Calculated properties

trigonal Pb₆SeTe₅ in P3̄m1 by DFT (PBEsol) (remark: doubtful) => hole effective mass (harmonic mean over directions) 0.107 m_e
rhombohedral Pd₂SiTeY₂ in R3m by DFT (PBEsol) (remark: doubtful: the gap is so narrow that the bands may be inverted) => hole effective mass (harmonic mean over directions) 0.220 m_e
orthorhombic InN₃ScY in Imm2, shear strain of +1.8% between the [001] and [100] directions by r2SCAN+rVV10 (remark: doubtful) => hole effective mass (harmonic mean over directions) 0.634 m_e
orthorhombic AuKS₅ in Ibam, shear strain of +2.4% between the [010] and [001] directions by DFT (PBE) (remark: doubtful: the differences between the cells may be largely numerical noise or rounding) => hole effective mass (harmonic mean over directions) 1.795 m_e
TiSiC2 in P3m1 by DFT (PBE) => hole effective mass (harmonic mean over directions) 0.703 m_e, Hill-averaged shear modulus GH 82.36 GPa, Hill-averaged Young's modulus 214.7 GPa, elastic stiffness c11 334.9 GPa, elastic stiffness c12 104.3 GPa
tetragonal GeHfO₄ in P4̄m2 by DFT (PBE) (remark: doubtful) => hole effective mass (harmonic mean over directions) 1.665 m_e
SrTiO3 in Imma, -2.4% biaxial strain in the (001) plane by r2SCAN+rVV10 (remark: doubtful) => hole effective mass (harmonic mean over directions) 1.522 m_e
tetragonal ordered Cs₀.₅Rb₀.₅SnCl₃ in P4/mmm by DFT-LDA (remark: doubtful: the gap is so narrow that the bands may be inverted) => hole effective mass (harmonic mean over directions) 0.027 m_e
InAlSb2 in P-4m2, +2.4% uniaxial strain along [001], other dimensions held by DFT (PBEsol) => hole effective mass (harmonic mean over directions) 0.064 m_e, energy relative to the unstrained structure 3.258 meV per atom, longitudinal stress in uniaxial tension (+) or compression (−) 1.643 GPa
Ge3SiO8 in C2/m, +2% uniaxial strain along [001], other dimensions held by DFT (PBE) => hole effective mass (harmonic mean over directions) 1.409 m_e, energy relative to the unstrained structure 2.902 meV per atom, longitudinal stress in uniaxial tension (+) or compression (−) 5.507 GPa
TaSbO5 in Pmmm by DFT (PBEsol) => hole effective mass (harmonic mean over directions) 1.442 m_e
trigonal Mg₃S₂Te in P3m1 by r2SCAN meta-GGA => hole effective mass (harmonic mean over directions) 0.489 m_e
orthorhombic ordered Mg₀.₇₅Zn₀.₂₅Te in Cmmm by DFT (PBEsol) (remark: doubtful: the gap is so narrow that the bands may be inverted) => hole effective mass (harmonic mean over directions) 0.435 m_e
GeSi3O8 in P3, +1.6% uniaxial strain along [0001], other dimensions held by DFT (PBEsol) => hole effective mass (harmonic mean over directions) 1.922 m_e, energy relative to the unstrained structure 2.672 meV per atom, longitudinal stress in uniaxial tension (+) or compression (−) 3.440 GPa
orthorhombic ordered PbHf₀.₅Ti₀.₅O₃ in Imm2 by PBEsol+U => hole effective mass (harmonic mean over directions) 0.547 m_e
YTaO4 in I41md by r2SCAN meta-GGA => hole effective mass (harmonic mean over directions) 2.136 m_e